Calculated properties

Q: What does r²SCAN+rVV10 give for an unsupported (0001) film of hexagonal (P-3m1) La<sub>2</sub>O<sub>3</sub>, 6 cation layers thick (indexed on a 3.9 × 3.9 × 6.1 Å cell, 2×2 cell, bare, doped with 1 Si for La and 1 N for O per 53 Å² cell, dopants in the second cation layer) (remark: not checked against measurements)?
A: The min. Si–N dist. is 1.73 angstrom and the average change in host bond vectors far from the dopant sites is 0.07 angstrom.